r2SCAN+rVV10, from the optical spectrum predicts that Li4CoH4 (I4/m) has a ħω_p (Drude) of 2.84 eV. r2SCAN, from the optical spectrum gives tetragonal Ca₃Ni₂ (I4/mmm) (wavelength: 633, thickness: 10) a ħω_p (Drude) of 3.45 eV. r2SCAN, from the optical spectrum predicts that BaGaSn (P3m1) has a ħω_p (Drude) of 3.26 eV. r2SCAN, from the optical spectrum gives tetragonal In₅LiMg (P4/mmm) a ħω_p (Drude) of 7.58 eV. r2SCAN, from the optical spectrum gives Ta2MoS6 (P3m1) a ħω_p (Drude) of 3.78 eV. PBE, from the optical spectrum predicts that orthorhombic C₄ReSc₃ (Immm) (wavelength: 633, thickness: 10) has a ħω_p (Drude) of 2.53 eV. r2SCAN+rVV10, from the optical spectrum gives ZnSbBr4 (P-42c) a ħω_p (Drude) of 2.02 eV. r2SCAN+rVV10, from the optical spectrum gives hexagonal lutetium monotelluride (P6₃/mmc) a ħω_p (Drude) of 3.67 eV. r2SCAN, from the optical spectrum gives orthorhombic BiK (Pmma) a ħω_p (Drude) of 3.04 eV. r2SCAN, from the optical spectrum gives Y2MgRu2 (I4/mmm) a ħω_p (Drude) of 4.29 eV. r2SCAN, from the optical spectrum gives rhombohedral NaS₂Sn (R-3m) a ħω_p (Drude) of 3.06 eV. r2SCAN, from the optical spectrum gives hexagonal HgIn₉Ni₂ (P6/mmm) a ħω_p (Drude) of 3.78 eV. r2SCAN, from the optical spectrum predicts that cubic BaO₃Ta (Pm-3m) has a ħω_p (Drude) of 4.84 eV. r2SCAN, from the optical spectrum predicts that tetragonal Mo₂Ta₅ (I4/mmm) has a ħω_p (Drude) of 7.11 eV. r2SCAN, from the optical spectrum predicts that hexagonal Ge₃LiSr₂ (P6/mmm) has a ħω_p (Drude) of 2.44 eV. r2SCAN, from the optical spectrum predicts that SrZn4Al (Cmmm) has a ħω_p (Drude) of 5.79 eV. r2SCAN+rVV10, from the optical spectrum predicts that tetragonal Po₆Rb₂Tl (I4/mmm) has a ħω_p (Drude) of 6.66 eV. PBE, from the optical spectrum predicts that Y2Sb2TeI (P4/nmm) (wavelength: 633, thickness: 10) has a ħω_p (Drude) of 3.89 eV. r2SCAN+rVV10, from the optical spectrum gives trigonal Ba₄Cd₂₁Te₅ (P321) (wavelength: 633, thickness: 10) a ħω_p (Drude) of 3.11 eV. r2SCAN, from the optical spectrum gives AuSb8Te (R-3m) a ħω_p (Drude) of 7.32 eV. r2SCAN, from the optical spectrum gives tetragonal Ca₃Zn₂ (P4/mbm) a ħω_p (Drude) of 3.98 eV. r2SCAN, from the optical spectrum predicts that tetragonal Ni₁₂P₅ (I4/m) has a ħω_p (Drude) of 3.18 eV. r2SCAN, from the optical spectrum predicts that cubic AuInZn (F-43m) has a ħω_p (Drude) of 8.58 eV. PBE, from the optical spectrum predicts that Mg5B (P6/mmm) (wavelength: 250, thickness: 10) has a ħω_p (Drude) of 5.18 eV.